rev-vdW-DF2 gives the transformation of surface-bound Ta(NH)Br4 into surface-bound Ta(HBr)NBr3 on the nitrogen-terminated (10-11) face of epsilon-TaN (remark: this method puts whole depositions too far uphill) a reaction energy with each species adsorbed separately of 1.50 eV.
r²SCAN+rVV10 predicts that the reaction O-H* + TiCl4 → O-TiCl3* + HCl on amorphous TiO2 with 4.1×10¹⁴ OH/cm² (1.46 nm² cell) (remark: not checked against measurements; one patch of a glass that a learned potential made) has a ΔEr for forming the adsorbed products from the non-interacting reactants of -1.27 eV, a reaction energy between isolated reactants and isolated products of -0.79 eV and a reaction energy for desorption of the gaseous product of 0.48 eV.
r2SCAN predicts that F_O-Cl_O in alpha-aluminum oxide [R-3c, No. 167] (charge 0, atom: Al with 2 O at 1.80 to 1.86 Å, 1 F at 1.88 Å and 1 Cl at 2.23 Å, 1.3 Å from the defect) has a net Bader charge on Al in the ground state of 1.27 e and a change in Al Bader charge relative to the perfect crystal of -1.24 e.
transition-state theory on RPBE//r²SCAN+rVV10 predicts that the reaction SiH3CH3(g) → SiH2CH3* + H* (dissociative adsorption) at the two atoms of one dimer (bare Si and bare Si) on clean 2×1-reconstructed Si(001) surface with one As atom at the nearest like surface site to which the reaction site is not bonded (2.36 nm² cell) (remark: r2SCAN+rVV10 missed its lab check on barriers) has a log10 of the reaction rate per free site in s⁻¹ from the gas at 1 Torr and 400 °C of -1.1, a log10 of the reaction rate per free site in s⁻¹ from the gas at 1 Torr and 600 °C of -0.4, a log10 of the reaction rate per free site in s⁻¹ from the gas at 1 Torr and 800 °C of 0.1 and a log10 of the reaction rate per free site in s⁻¹ from the gas at 1 Torr and 1000 °C of 0.5.
HSE06 (relaxed in HSE06) predicts that O at an interstitial site in a-InGaZnO4 (at a site where it rests at charge 0 as a peroxide ion, with O bonded to Ga at 1.94 Å, Ga at 2.32 Å, and O bonded to Ga at 1.89 Å, Zn at 2.27 Å, Zn at 2.36 Å, Fermi level at the conduction band minimum, against ½O2) (remark: a learned potential made the glass; not checked against measurements, and a related check on crystals missed; one site in one model) has an E^f (q = 0) of 1.13 eV, an E^f (q = -1) of 0.52 eV and an E^f (q = -2) of -1.18 eV.
rev-vdW-DF2 gives an adatom of H on the S face on free-standing monolayer MoSSe (Janus 2H) (remark: such values missed their lab check) a charge-state transition level (1+/0) referenced to the VBM of 1.08 eV, a charge-state transition level (1+/0) under the CBM of 0.53 eV, a Fermi-level position of the +1/0 charge-state transition, with the vacuum level as zero of -4.78 eV, a charge-state transition level (0/1-) referenced to the VBM of 1.61 eV, a charge-state transition level (0/1-) under the CBM of 0.00 eV and a Fermi-level position of the 0/-1 charge-state transition, with the vacuum level as zero of -4.25 eV.
scalar-relativistic r²SCAN predicts that an isolated system of one neutral vanadium atom and one neutral xenon atom (lowest electronic state found) has an excitation energy from the lowest to the next electron configuration found at 2.6 Å of 0.21 eV, an excitation energy from the lowest to the next electron configuration found at 2.8 Å of 0.15 eV and an excitation energy from the lowest to the next electron configuration found at 3 Å of 0.11 eV.
rev-vdW-DF2 on r²SCAN+rVV10 geometries gives one HCl molecule in densified glassy SiO2 (at one cell's lowest site, centred 2.78 Å from the nearest atom of the undisturbed glass, closest contact H to O 1.84 Å) (remark: not checked against measurements; the glass is a bond-switching model; for the intact gas, which may also react with the glass) a binding energy of the dissolved species in the host (free gas as zero, negative if bound) of 0.14 eV.
scalar-relativistic CCSD(T) gives an isolated system of one neutral rubidium atom and one neutral lutetium atom (lowest electronic state found, relative to the separate atoms) (remark: not checked against measurements) a potential energy of interaction with the atoms 2.8 Å apart of 0.677 eV, a potential energy of interaction with the atoms 3 Å apart of 0.370 eV and a potential energy of interaction with the atoms 3.25 Å apart of 0.114 eV.
r²SCAN+rVV10 gives B1-phase AlN with Sc occupying 66.7% of cation sites (stress-free, one quasi-random Sc32Al16N48 cell) a cell volume per cation of 20.74 Å^3.
rev-vdW-DF2//r²SCAN+rVV10 predicts that the etch reaction LaCl3(s) + PMe3(g) → LaCl3(PMe3)(g) of solid LaCl3 [P63/m] (remark: only r2SCAN+rVV10 has a lab check's verdict) has an overall reaction energy per removed atom of 1.99 eV.
PBEsol (partly with r²SCAN force constants) + T-matrix and Boltzmann transport predicts that Fe on Ga's site in wurtzite GaN [P63mc] (neutral, 5 unpaired electrons, 1e20 defects/cm³, averaged over directions) (remark: the same calculation in r2SCAN missed its lab check; leaves out scattering by the defect's spin or reorientation) has a suppression of the phonon thermal conductivity at 300 K of 11 % and an increase in inverse thermal conductivity at 300 K of 0.57 m K/kW.